Crystal  System  Theory  Calculated width of the largest electronic gap close to E_F [eV]  Calculated HOMO-LUMO gap [eV]
GeSb₂Se₂Te₂  neutral Ge-site vacancy (V(Ge)) in a sheet, 28-atom supercell  PBE  0.650  0.650